[r2SCAN] B substituting for Si at the coincidence interface of C54 TiSi2(001) with N-terminated TiN(111), substituting on the most compressed Si site, one solute atom per 1.38 nm², matched at 7:19 surface cells, rotated by 4.2°, TiN strained by -3.1% and -3.6%, with a the shortest axis and c the longest (remark: not checked against measurements; an idealized interface, with no sites tried inside the TiN): impurity segregation energy with respect to a substitutional lattice site in bulk TiSi2 (negative if bound) = -1.49 eV
[RPBE//rev-vdW-DF2] AlH(CH3) adsorbed on Al/Ni-terminated NiAl(110) precovered with 7.5 CH3 per nm², 0.94 nm² cell (remark: the same calculation in rev-vdW-DF2 missed its lab check on clean surfaces; the layer rearranges into a lower form than its reference): ΔEf vs. Al(s) and CH4(g) = 0.48 eV, change in adsorbate binding energy from the clean surface (positive = weakened, negative = strengthened) = 0.59 eV
[transition-state theory on r2SCAN+rVV10] α-cristobalite SiO2(101) surface with 4.9 single silanol groups/nm², reaction OH* + AcOH → OAc* + H2O (surface group's replacement), 1.63 nm² supercell (remark: not checked against measurements): base-10 logarithm of the forward reaction rate (s⁻¹ per vacant site) for the gaseous reactant at 1 Torr and 200 °C = -2.7, base-10 logarithm of the forward reaction rate (s⁻¹ per vacant site) for the gaseous reactant at 1 Torr and 300 °C = -2.2, base-10 logarithm of the forward reaction rate (s⁻¹ per vacant site) for the gaseous reactant at 1 Torr and 400 °C = -1.8, base-10 logarithm of the forward reaction rate constant (s⁻¹) from the adsorbed complex at 100 °C = -3.8, base-10 logarithm of the forward reaction rate constant (s⁻¹) from the adsorbed complex at 200 °C = -0.4, base-10 logarithm of the forward reaction rate constant (s⁻¹) from the adsorbed complex at 300 °C = 1.8
[rev-vdW-DF2] CH3N(CH3)CH2C(CH3)O* → CH3N(CH3)CHC(CH3)O* + H* on Al/Cu-terminated η2-CuAl(001) (axes b < c < a) (remark: a much lower path may exist): carbon-hydrogen distance in the activated complex (bond being broken) = 1.48 Å, imaginary frequency of the transition state (magnitude, rigid slab) = 810 1/cm, Bader charge on the adsorbate in the transition state (net) = -0.86 e, E_ZPE(TS) − E_ZPE(IS) = -0.20 eV
[binary-encounter-Bethe (BEB) theory on G0W0 levels//ωB97X-D3(BJ)] gaseous AsH(OiPr)2, name: diisopropoxyarsine (remark: not checked against measurements): E(σ_max) for electron-impact ionization = 76 eV
[r2SCAN with semicore states] amorphous In-Zn mixed oxide with a molar In-to-Zn ratio of 1:2, Zn atom (bonded to 4 O at 1.93 to 2.00 Å), defect-free quenched configuration #6 (remark: such values missed their lab check; a learned potential made the glass): ⁶⁷Zn quadrupole coupling C_Q (eQV_zz/h) = -5.2 MHz
[LAK ΔSCF on r2SCAN geometries] amorphous In-Ga mixed oxide with a molar In-to-Ga ratio of 1:5, Ga atom (neighbours O at 1.80, 1.81, 2.03 and 2.03 Å; nearest metal Ga at 2.76 Å; 2.16 Å from the defect) at an O vacancy (charge +2; the missing O was bonded to 3 Ga; nearest metals Ga at 2.2 Å, Ga at 2.3 Å, Ga at 2.3 Å, Ga at 3.4 Å and In at 3.4 Å) (remark: not checked against measurements; a learned potential made the glass; without the cell's charged background, about 0.2 eV higher per unit of positive charge): Ga 2p binding energy relative to the average for gallium in the defect-free film = 0.58 eV
[HSE06-D3(BJ)//r2SCAN+rVV10] LiF(100) surface, ligand transfer F* + SOCl2 → Cl* + SOFCl, which hands Cl to a top Li atom (originally bonded to 5 F), 1.18 nm² surface cell (remark: not checked against measurements): adsorption energy of the reactant in the initial state, negative when bound = -0.57 eV, net reaction energy including product desorption, relative to the separated reactants = 0.08 eV, reaction energy to the adsorbed products, referenced to the separated reactants, excluding desorption = -0.43 eV, desorption energy of the gaseous reaction product = 0.50 eV
[HSE06] a Si dangling bond (backed by three Si) with B in place of the Si near the interface of SiO2 on Si0.75Ge0.25(001) strained to Si, 0.8 Å into the Si0.75Ge0.25 from interface 2 (remark: one site in one model; this method missed its lab check): isotropic B-11 hyperfine coupling constant of the atom with the largest spin density, charge state -1 = 49.4 MHz
[HSE06] 4H-CSi (P63mc), aluminum incorporated on the carbon sublattice (Al_C), at a cubic (k) C lattice site, total spin moment 1 μB in the +4 charge state and 2 μB in the +3 charge state (remark: it has rearranged away from the named sites; the spin is unsure; such energies were too low in their lab check): vertical optical emission energy, conduction band to defect, charge +4 before capture = 1.71 eV, vertical photoionization energy for hole emission from charge state +4 = 1.43 eV
[r2SCAN] 2H-MoS2, niobium-chlorine pair (Nb_Mo–Cl_S), 2H stacking, cell parameters taken from experiment, defect charge 0 (remark: such values missed their lab check, which had only other elements): initial-state S 2p core-level shift ΔEB with respect to the perfect crystal for the atom at 2.5 Å from the defect centre = -0.22 eV, ΔEB(S 2p) relative to the perfect crystal (initial state, mean of 2 atoms 2.6 Å from the defect centre) = -0.28 eV, ΔEB(Mo 3d) relative to the perfect crystal (initial state, mean of 2 atoms 2.6 Å from the defect centre) = 0.14 eV, initial-state S 2p core-level binding energy shift relative to the pristine crystal, averaged over 2 atoms at 3.4 Å from the defect center (lower value of 2 inequivalent site types at that distance) = -0.27 eV, initial-state ΔEB(S 2p) w.r.t. perfect crystal (one atom at r = 3.4 Å from defect center, higher-valued of 2 site types at this r) = 0.04 eV, ΔEB(Mo 3d) relative to the perfect crystal (initial state, mean of 2 atoms 3.4 Å from the defect centre) = -0.08 eV
[ωB97M-V/C-PCM//B3LYP-D4] wet-chemical oxidation of the Si-Ge bond of the SiGe model cluster SiH3-GeH3 by AcOOH with HF in water, 3 additional explicit water molecules, 1 M preassociated etchant, single-step oxidation (remark: this method missed its lab check; ωB97M-V's barriers for Ge and SiGe are far above those from measured etch rates): Δ‡G at 25 °C (greatest increase from the reactants or any preceding local minimum) = 124.6 kJ/mol, log10 of the Eyring rate constant per bond (s⁻¹) at 25 °C and 1 M preassociated etchant = -9.0
[LAK on r2SCAN geometries] a-InGaZnO (In:Ga:Zn = 4:2:3), O atom (bonded to 2 In and 1 Zn; 3.03 Å from the defect) at an O vacancy holding two H (charge 0; as two H on metals; the missing O was bonded to 1 In, 1 Ga and 2 Zn; nearest metals Ga at 1.6 Å, Zn at 1.9 Å, In at 2.5 Å, Zn at 2.7 Å and Zn at 3.4 Å) (remark: such values missed their lab check; a learned potential made the glass): ¹⁷O QCC (C_Q) = 3.91 MHz
[TASK on r2SCAN geometries] GaAlAs2 (P-4m2) at a substitutional Si doping level of 1.4×10²¹/cm³ (6.25% of As positions), ordered alloy, periodic dopants in charge state q = 0, undoped lattice parameters from r2SCAN, w/o SOC (remark: not checked against measurements): Fermi level depth below the valence band maximum (undoped host, rigid-band approximation, same hole concentration) = 0.296 eV, electronic density of states at EF from the undoped band structure, held rigid with the same number of valence band holes = 7.4e+21 per eV per cm³
[RPBE//rev-vdW-DF2] reaction Ru(C2H5)Cp(CO)2* → Ru(C2H5)Cp(CO)* + CO* on Ru(10-15) precovered with 8.9 O per nm², surface cell area 1.69 nm² (remark: the layer has a lower arrangement that the search missed; the barrier may be too high, as the path starts above the reactants' lowest state; the layer rearranges into a higher form than its reference, and a lower one may exist; the search may have missed a lower arrangement of the layer; it binds differently on the clean surface): transition-state destabilisation relative to the clean surface, both energies referenced to the gas (positive = less stable) = 1.21 eV
[harmonic transition-state theory on optB88-vdW//rev-vdW-DF2] dissociation of adsorbed Rh(CH2CHCH2)(CO)2 to adsorbed Rh(CH2CHCH2)(CO) and CO on the Rh(211) surface with CH2CHCH2 preadsorbed at a coverage of 1.9 nm⁻², surface cell area 1.07 nm² (remark: the same calculation in rev-vdW-DF2 missed its lab check on clean surfaces' barriers; the layer rearranges into a higher form than its reference, and a lower one may exist; may be too fast, as any rise to the separated fragments isn't counted): log₁₀ of the forward rate constant kf (s⁻¹) at 200 °C = 10.8, log₁₀ of the forward rate constant kf (s⁻¹) at 300 °C = 11.2, log₁₀ of the forward rate constant kf (s⁻¹) at 400 °C = 11.6, log10 of the reactive uptake coefficient at 300 °C, excluding site blocking by the layer = 0.0
[optB88-vdW//rev-vdW-DF2] cyclo[CH(SiI)CHCHCHCH]* -> (Cp)* + SiI* on Co/Si-terminated CoSi2(110) (remark: not checked against measurements): reaction energy at infinite separation of the adsorbed species = -0.32 eV
[r2SCAN+rVV10//rev-vdW-DF2] MoF5/Mo3Si(110) (Si termination, CH3 precoverage 5.9 nm⁻²), surface cell area 1.35 nm² (remark: the same calculation in rev-vdW-DF2 missed its lab check on clean surfaces; the layer rearranges into a higher form than its reference, and a lower one may exist): adsorption energy ΔE_ads (exothermic negative) = -2.52 eV
[a collision-limit estimate on r2SCAN-D4//PBE0-D3(BJ)] the gas-phase reaction AlMeCl2(C2H4) → AlMeCl2 + C2H4 (remark: not checked against measurements): log10 of an upper bound on the high-pressure rate constant in s⁻¹ at 200 °C = 12.5
[r2SCAN+rVV10 on r2SCAN geometries] reconstruction of clean monoclinic HfO2(001) in which S was then put in place of O at 8.5 per nm², recoil ejection of HfS4 from the surface, whole HfS4 group kicked away from the surface along its normal, ligands shared with neighbours included, 2 Hf-O and 7 S-Hf surface bonds, Hf 1.38 Å below the topmost atom, 1.06 nm² slab cell at 0 K (remark: not checked against measurements): ΔE for removal of neutral HfS4 to infinity (all atoms frozen) = 21.37 eV
[r2SCAN on r2SCAN+rVV10 geometries] clean, distorted cubic TaN(100) surface, surface N atom (bonded to 2 Ta, and to C of the adsorbate; 0.8 Å above the adsorbate-free surface's top heavy atom) beside reacted CF (split into C (on N and Ta) and F (on Ta)), coverage 0.65 × 10¹⁴ cm⁻² (remark: the thin slab distorts; the surface is metastable, as it has a lower form; other products may be lower): net Bader charge of the nitrogen atom in the ground state = -1.32 e, Bader charge on core-ionised N, counting the hole's positive charge = -1.24 e
[ωB97X-D3(BJ)] reactant complex of the gas-phase ligand exchange PtH(CH3)(cod) + BH3 → PtH2(cod) + BH2CH3, singlet; cod: 1,5-cyclooctadiene: Pt-C internuclear distance for the bond broken in going from reactants to products = 2.05 Å, Mayer bond order for the platinum–carbon bond that undergoes cleavage in the reaction = 0.97, B-H internuclear distance for the bond broken in going from reactants to products = 1.30 Å, Mayer bond order for the boron–hydrogen bond that undergoes cleavage in the reaction = 0.65, distance between the Pt and H atoms that become bonded in the reaction = 1.87 Å, MBO(Pt–H) for the bond formed during the reaction = 0.29
[r2SCAN-D4/SMD//B3LYP-D4] aqueous Ge-O scission with H2O2 as the etching species (no O-O cleavage, Ge(SiH3)3-OH cluster for SiGe), direct reaction in 1 M etchant without forming an adduct, 3 extra explicit solvent waters (remark: this method missed its lab check): Δ‡G at 25 °C (greatest increase from the reactants or any preceding local minimum) = 82.7 kJ/mol, common logarithm of the transition-state theory (TST) rate per bond per second in 1 molar etchant at 25 °C = -1.7
[HSE06 on r2SCAN geometries] a-InGaZnO4, O atom (bonded to 2 In, 1 Ga and 1 Zn; 2.57 Å from the defect) at an O vacancy (charge +2; the missing O was bonded to 3 In; nearest metals In at 2.1 Å, In at 2.2 Å, In at 2.4 Å, Ga at 3.2 Å and In at 3.3 Å) (remark: such values missed their lab check; a learned potential made the glass): ¹⁷O QCC (C_Q) = -3.48 MHz
[r2SCAN on HSE06 geometries] w-AlN, yttrium-gallium pair (Y_Al–Ga_Al), charge +1, spin 1/2, about C1 symmetry, nucleus: N with 2 Al at 1.91 to 1.95 Å, 1 Ga at 1.97 Å and 1 Y at 2.20 Å, with the most spin (remark: in a test radical the isotropic part was over 25% off the all-electron value): ¹⁴N isotropic hyperfine coupling constant = 41.0 MHz, ¹⁴N anisotropic hyperfine constant b (A∥ = a + 2b) = 29.5 MHz
[HSE06-D3(BJ)//r2SCAN+rVV10] BaF2(111) surface, reaction Ba* + 2 F* + 2 CH3OH(g) → Ba vacancy + Ba(OCH3)2(g) + 2 HF(g) at a top Ba atom (originally bonded to 7 F), 1.48 nm² surface cell (remark: r2SCAN+rVV10 missed its lab check on which materials etch): ΔE_rxn per atom removed (overall reaction) = 7.31 eV
[r2SCAN+rVV10 on r2SCAN geometries] β-Si3N4(0001) (6.0 NH2, 6.0 NH per nm²) after NH2 → Cl exchange at 6.0 per nm², one impact of a neutral 50 eV Ar atom, 0° incidence, line of flight 0.08 Å from H located 0.7 Å above the top and 0.49 Å from N located 0.1 Å under the top, surface temperature 0 K, at the frame of greatest force on the projectile (remark: not checked against measurements; one trajectory, not a mean): potential energy V (zero for the slab at rest with the projectile far away) = 18.11 eV
[r2SCAN] PdSi (Pnma), isolated [100] wire in vacuum, 0.73 nm in diameter,, 16-atom Pd8Si8 repeat unit (remark: partly reconstructed from the ideal cut): average relaxation-induced bond strain with respect to the ideal as-cut geometry = -1.7 %, greatest width of the nanowire between atomic centres = 6.5 Å
[PBEsol] In_5 adsorbed on C54-phase TiSi2(001), clean surface, unreacted adsorbed state (remark: the same calculation in r2SCAN+rVV10 missed its lab check; the thin slab distorts; the surface is metastable, as it has a lower form): total energy difference, heaped or upright configuration minus flat-lying configuration = 0.29 eV
[rev-vdW-DF2//r2SCAN+rVV10] clean Si0.5Ge0.5(100)-p(2×2) with asymmetric dimers after uptake of 3.3 H/nm², removal of one surface atom as SiH(g), 1.23 nm² surface cell (remark: not checked against measurements; an upper bound; one random arrangement of the alloy): minimum removal energy over the sites sampled, any ligands coming from the surface = 5.73 eV
[r2SCAN+rVV10//rev-vdW-DF2] SiH4* → SiH3* + H* on Co/Si-terminated CoSi(100) with 1.9 (EtCp) per nm² already adsorbed, surface cell area 1.56 nm² (remark: not checked against measurements; it may split as it lands; the slab's lower magnetic state isn't used): reaction energy at infinite separation of the adsorbed species = -0.46 eV
[rev-vdW-DF2//r2SCAN+rVV10] tungsten (110) surface, bare before adsorption, with 7.1 × 10¹⁴ Br atoms/cm² adsorbed, reaction 1/2 Br2(g) → Br(surface), 0.85 nm² surface cell (remark: r2SCAN+rVV10 missed its lab check): mean reaction energy between zero coverage and this coverage = -2.45 eV, average reaction energy from 4.7 per nm² to this coverage = -2.08 eV